Computed values

crystal  case  method  result
intermediate in the aqueous cleavage of the As-O bond of As(OH)2-OAs(OH)2 (a cluster model of the native oxide of a III-V compound of As) by acid hydrolysis with H3O⁺  3 further explicit waters, etchant at 1 mol/L, associative path; at this point: adduct  ωB97M-V/SMD//B3LYP-D4  As-O Wiberg bond order (bond to the leaving group) 0.32; intrinsic atomic orbital charge on the central As 1.41 e; intrinsic atomic orbital charge on the leaving O -0.78 e
transition state in the aqueous cleavage of the As-O bond of As(OH)2-OAs(OH)2 (a cluster model of the native oxide of a III-V compound of As) by HCl  3 further explicit waters, etchant at 1 mol/L, its parts already together, direct path with no adduct; at this point: As-Cl forms, As-O breaks and H transfer  ωB97M-V/SMD//B3LYP-D4  As-O Wiberg bond order (bond to the leaving group) 0.46; intrinsic atomic orbital charge on the central As 1.28 e; intrinsic atomic orbital charge on the leaving O -0.82 e; As-Cl Wiberg bond order (forming bond) 0.40
second transition state in the aqueous cleavage of the As-O bond of As(OH)2-OAs(OH)2 (a cluster model of the native oxide of a III-V compound of As) by F⁻  3 further explicit waters, etchant at 1 mol/L, associative path; at this point: As-O breaks  ωB97M-V/SMD//B3LYP-D4  As-O Wiberg bond order (bond to the leaving group) 0.03; intrinsic atomic orbital charge on the central As 1.42 e; intrinsic atomic orbital charge on the leaving O -1.00 e